Calculated properties

At the LAK on r²SCAN geometries level, an O atom (bonded to 1 Ga and 3 Zn; 3.06 Å from the defect) at an O vacancy (charge +2; the missing O was bonded to 4 Zn; nearest metals Zn at 2.1 Å, Zn at 2.3 Å, Zn at 2.3 Å, Zn at 2.4 Å and Zn at 2.9 Å) in amorphous gallium-zinc oxide (1:5 Ga:Zn) (remark: such values missed their lab check; a learned potential made the glass) shows a ¹⁷O quadrupolar coupling constant C_Q of 3.57 MHz. At the rev-vdW-DF2//r²SCAN+rVV10 level, SiH2Cl2 adsorbed on the hydroxylated (10-10) surface of wurtzite ZnO carrying 3.0 terminal OH, 3.0 bridging OH and 3.0 H2O per nm² (coverage 0.75 per nm², reacted: split into SiOH3Cl (with OH from the surface, unbound) and Cl (on Zn), 1 Si-Cl bond opened) (remark: not checked against measurements; other products may be lower) shows an E_ads for reactive adsorption from the gas phase (negative if exothermic) of -1.49 eV. According to ωB97M(2) with measured sublimation enthalpies and rev-vdW-DF2's formation energy of the solid, the reaction of gaseous Ni(CH2CHCH2)2 with 2/3 Si3H8(g) to give solid NiSi2, 3 C2H2(g) and 14/3 H2(g) (remark: the same calculation in ωB97M-V missed its lab check) has a heat of reaction at 298 K (ΔH) of 4.79 eV. At the ωB97M-V/SMD//B3LYP-D4 level, the third transition state in the aqueous cleavage of the Ge-Si bond of GeH(GeH3)2-SiH3 (a cluster model of SiGe) by F⁻ (3 further explicit waters, etchant at 1 mol/L, direct path with no adduct; at this point: H transfer) shows an intrinsic atomic orbital partial charge on the central germanium atom of 0.58 e and a leaving Si atom charge (IAO) of -0.06 e. At the DFT (PBEsol) level, diffusion of the As interstitial or interstitialcy along the Σ5 (310)[001] symmetric tilt grain boundary in diamond-cubic Si (charge state of the defect: 0) (remark: not checked against measurements) shows a ΔE_seg (reference: same defect in bulk Si, < 0 favors segregation) of -1.31 eV. According to r²SCAN-D4/SMD//B3LYP-D4, the cleavage of the Si–F bond in Si(SiH3)3–F (a cluster model of halogen-etched silicon) by H3PO4 in aqueous solution (with 3 extra explicit water molecules and 1 M etchant, via an associative route) (remark: this method missed its lab check) has an activation free energy at 25 °C (largest rise from the reactants or any earlier minimum) of 64.2 kJ mol⁻¹ and a log10 of the Eyring rate constant per bond (s⁻¹) at 25 °C and 1 M etchant of 1.6. According to ωB97M-V//ωB97X-D3(BJ), the gas-phase dissociation MgCl(OtBu)⁺ → Mg(OtBu) + Cl⁺ (remark: not checked against measurements) has a D(0 K) of 8.88 eV. At the HSE06 on r²SCAN geometries level, an In atom (bonded to 5 O at 2.13 to 2.54 Å) in amorphous In-Ga-Zn oxide (In:Ga:Zn = 5:1:6) (defect-free, quenched sample 2) (remark: such values missed their lab check, which had only other elements; a learned potential made the glass) shows a ¹¹⁵In NMR quadrupolar coupling parameter C_Q of -196 MHz. At the ωB97X-D3(BJ) level, gaseous WCl4(NH2)⁺ (singlet, cation of: amidotetrachlorotungsten) shows a Hirshfeld charge of the tungsten atom of 0.70 e, a lowest Hirshfeld (stockholder) charge at any one chlorine centre of 0.03 e, a maximum Hirshfeld partial charge among the Cl atoms of 0.06 e and a Hirshfeld charge on the NH2 ligand of 0.10 e. At the r²SCAN + a Boltzmann size-effect model level, B2 ScCu [Pm-3m] ((001) top surface, current in that plane and perpendicular to [100], single crystal with fully diffuse surfaces) (remark: not checked against measurements; its bulk resistivity comes from a calculation that missed its lab check) shows a square-wire resistivity at 295 K and 5 nm linewidth of 33.1 μΩ·cm, a square-wire resistivity at 295 K and 10 nm linewidth of 27.7 μΩ·cm and a square-wire resistivity at 295 K and 20 nm linewidth of 25.1 μΩ·cm. At the r2SCAN meta-GGA level, a periodically ordered alloy containing 1 Sn_Ge per 8 Ge lattice sites in germanium (Ge) [#227] (charge-neutral Ge7Sn cell with P-43m symmetry, under [111] uniaxial tensile stress, remaining stresses zero) shows a lateral strain ε_lat normal to the plane containing the load axis and [1-10] at 1% longitudinal tensile strain of -0.2 %, a lateral strain ε_lat normal to the plane containing the load axis and [1-10] at 2.5% longitudinal tensile strain of -0.4 %, a lateral strain ε_lat normal to the plane containing the load axis and [1-10] at 5% longitudinal tensile strain of -0.7 %, a lateral strain ε_lat normal to the plane containing the load axis and [1-10] at 7.5% longitudinal tensile strain of -0.9 %, a lateral strain ε_lat normal to the plane containing the load axis and [1-10] at 10% longitudinal tensile strain of -1.1 % and a lateral strain ε_lat normal to the plane containing the load axis and [1-10] at 12.5% longitudinal tensile strain of -1.3 %. According to HSE06 on r²SCAN geometries, slip along [001] on the (010) plane of tetragonal germanium oxide (GeO2) [#136] (glide plane in the 0.49 Å interlayer gap) (remark: not checked against measurements; the crystal came apart on this path, so it's no barrier to slip) has an unstable stacking-fault energy, also relaxed sideways of 2062 mJ/m². At the r²SCAN+rVV10 level, bixbyite In2O3(111) with 3.4 bridging OH nm⁻², after Cl substitution of 2.3 OH nm⁻² (1.78 nm² supercell) shows a VBM position of the slab on the absolute vacuum scale of -7.08 eV and a LUMO level of the slab relative to vacuum of -5.21 eV. According to scalar-relativistic PBE0, an isolated neutral La–La atom pair (lowest-lying state found, central collision (b = 0), energy in the centre-of-mass frame) (remark: not checked against measurements) has a r_min at 1000 eV of 0.747 Å and a r_min at 3000 eV of 0.538 Å. According to DFT-LDA, antipolar orthorhombic (Pbca) HfO2 with Ni on 9.38% of the cation sites and compensating vacancies on 4.69% of the O sites (stress-free, one quasi-random Hf29Ni3O61 cell) (remark: not checked against measurements; an electronic state is unsure) has a total energy difference with respect to the polar Pca2_1 polymorph of -42.1 meV per formula unit. At the DD-RSH-CAM level, interstitial zinc (Zn(i)) in B-niobia [#15] (remark: a lower state may be missing; this method missed its lab check on levels) shows a ZPL energy for hole capture by the +1 charge state of 4.31 eV, a lattice reorganization energy λ (h⁺ capture, initial q = +1) of 0.93 eV, a mean phonon energy ħω for hole capture at q = +1 of 91 meV, a S (Huang–Rhys, lower bound) for h⁺ capture at q = +1 of 10.1, a classical NMP hole-capture barrier (initial charge state +1) of 3.09 eV and a PL peak position for radiative hole capture by the +1 charge state of 3.38 eV.